Computed values

amorphous InGaZnO4 of low density (5.24 g/cm³), O atom (bonded to 2 In and 1 Ga; 3.62 Å from the defect) at interstitial H (charge -1; as a hydroxyl; nearest metals Ga at 2.5 Å, In at 2.6 Å, Zn at 2.8 Å, In at 3.0 Å and In at 3.1 Å) by HSE06 on r2SCAN geometries (remark: such values missed their lab check; a learned potential made the glass; metals trap two of the electrons, and in HSE06 such forms are almost never as stable as charge +1) -> ¹⁷O quadrupolar coupling constant C_Q 4.70 MHz